Calculated properties

At the DFT (LDA) level, TaNbCN (Pm) (uniaxial strain ∥ [100]: -3%) shows a DOS within ~0.2 eV of EF of 0.618 states/eV per atom.

At the PET-OMAD-S (machine-learned potential) level, Ga₃PAs₂ (P3m1) shows an atomic volume of 22 Å3/atom.

According to rev-vdW-DF2, SrPbBr₄ (P4/nmm) has an atomic volume of 32 Å3/atom.

At the PET-OMAD-S (machine-learned potential) level, Mg2CdGe3O6 (Cm) shows an atomic volume of 14 Å3/atom.

According to PBE0, ordered AlSb₀.₂₅As₀.₇₅ (P4̄3m) ((001) in-plane biaxial strain of +2.25%, no out-of-plane cell relaxation) has a calculated minimum direct band gap of 2.024 eV.

According to PBE+U, Gd₅Pd₃Ni₆As₇ (P6̄) has a length of lattice vector a of 10.06 Å and a cell parameter along the c axis of 4.193 Å.

According to DFT-PBEsol, SrLa2SnO6 (P21/c) (at 3 GPa) has a length of lattice vector a of 8.948 Å, a lattice parameter b of 5.623 Å, a cell parameter along the c axis of 5.964 Å, a ρ of 6.421 g/cm^3, an average distance from each atom to its closest neighbor of 2.159 Å and a shortest bond length from La to its first coordination sphere of 2.230 Å.

According to DFT-PBE, a two-dimensional crystal of ordered Sb₂Se₂.₅S₀.₅ has a mh* (harmonic average over directions) of 1.854 m₀.

At the DFT-PBEsol level, TaAs (tantalum arsenide) (P6₃/mmc) shows a shear sound speed (polycrystalline) of 2.981 km/s and a Debye temperature (elastic) of 383.4 K.

At the DFT-PBE level, ordered Ta₀.₇₅Nb₀.₂₅C (Cmmm) shows an atomic volume of 11 Å3/atom.

According to DFT-PBEsol, InGa2AlP4 (Amm2) (-3% biaxial strain in the (100) plane, other dimensions held) has a lowest optical phonon frequency at Γ (imaginary shown as negative) of 50.20 1/cm.

At the PBE+D3(BJ) level, ordered Ge₁.₅Si₁.₅N₄ (C2) (uniaxial strain ∥ [001]: -1.2%) shows a calculated band gap Eg of 3.2 eV.

At the DFT-PBEsol level, cubic perovskite lanthanum aluminate ((001) in-plane biaxial strain of -2.25%, no out-of-plane cell relaxation) shows an E_strain of 18.73 meV/atom and an average of the two in-plane principal stresses (tension taken as positive) of -12.72 GPa.

According to PET-MAD-S 1.6 (machine-learned potential), LiCaAlP₂ (Pmmm) ((001) biaxial strain, ε = -0.75%) has an atomic volume of 24 Å3/atom.

According to DFT-PBEsol, Pt₃TeO₆ (R3) (remark: doubtful: the gap is so narrow that the bands may be crossed or inverted) has a calculated minimum direct band gap of 0.059 eV.

According to HSE06@PBE, Ca2BiNbO6 (Pmm2) has a calculated band gap Eg of 2.6 eV.

According to DFT-r2SCAN, K2PtI6 (Fm-3m) has an electron band mass of 0.34 m₀.

According to DFT-PBE, Ti₂PtAu (P4/mmm) (lattice fixed to that of Ti₂PtCu) has a calculated band gap Eg of 0.0 eV.

According to DFT-r2SCAN, RbLiVO₃ (Cmcm) has a largest on-site spin moment of 1.030 μB.

At the DFT-PBEsol level, In2Ga3AlP6 (Cm) (+3% uniaxial strain along [010]) shows an atomic volume of 22 Å3/atom.

At the PET-OMat-S (machine-learned potential) level, Hf₅Al₂C₃ (R3̄m) shows an elastic stiffness coefficient c44 of 100.5 GPa.

At the GW (G0W0@PBE) level, cubic perovskite lead titanate (Pmmm initial structure) shows a calculated band gap Eg of 2.8 eV.

According to PET-OMat-S (machine-learned potential), Ga3PSb2 (P3m1) has an atomic volume of 27 Å3/atom.

At the DFT-PBEsol level, MnCoSn₂ (P6/mmm) (remark: doubtful) shows a DOS within ~0.4 eV of EF of 0.754 states/eV per atom and a spin polarization near EF of -8.10 %.